Vacancy-mediated C diffusion on the N sublattice in cubic BN (path: the lowest for long-range travel, charge 0) was studied in r2SCAN (remark: a rival form or path lies close; not checked against measurements), where its migration barrier at a hydrostatic volume change of -1.5% equals 7.463 eV, its migration barrier at a hydrostatic volume change of +1.5% equals 7.148 eV, its migration barrier at -2% biaxial strain in the (001) plane in the most favourable orientation equals 6.933 eV, its migration barrier at +2% biaxial strain in the (001) plane in the most favourable orientation equals 6.645 eV, its migration barrier at -1% strain under uniaxial stress along [110] in the most favourable orientation equals 7.142 eV and its migration barrier at +1% strain under uniaxial stress along [110] in the most favourable orientation equals 7.096 eV. The N-Sn pair (NAs–SnGa) in zinc-blende GaAs (charge -1, C3v symmetry, local vibrational mode: the only one, 2-fold degenerate) was studied in r2SCAN, where its isotope shift of the harmonic wavenumber (¹⁵N in place of ¹⁴N at the defect's N) equals -18.7 cm-1.